W3Ti [Pm-3n] was studied in DFT (LDA), where its volume equals 15.5 Å³/atom.
Within DFT (PBEsol), the indium aluminum nitride In$_{2}$AlN$_{3}$ [I$\bar{4}$m2] ((001) biaxial strain, ε = +1.5%) is found to have a volume of 13.7 Å³/atom.